the RPA on a reaction (on r2SCAN's orbitals) run on tetragonal GaGe2Sb (space group I-42d) finished: energy to release solid antimony in the random-phase approximation = -0.05 eV per Sb atom
the RPA on a reaction (on r2SCAN's orbitals) run on orthorhombic CaLiSb (space group Pnma) finished: energy to release solid antimony in the random-phase approximation = 3.18 eV per Sb atom